[DD-PBE0 on HSE06 geometries] alpha-Al2O3 (R-3c), C on O's site next to Cl on O's site, charge 0, spin 1/2, about C1 symmetry, nucleus: Al with 3 O at 1.76 to 1.87 Å, 1 C at 1.97 Å and 1 Cl at 2.19 Å, 1.97 Å from the atom with the most spin: quadrupole coupling eQVzz/h of ²⁷Al = 11.6 MHz, net spin on the atom (in its Voronoi cell) = 0.023 electrons